Computed values

FeAu9Cu2 (space group P4/mmm) / EAM (force field) / minimum optical phonon frequency ω$_{min}$ at the Γ point (imaginary modes negative): 46.60 cm-1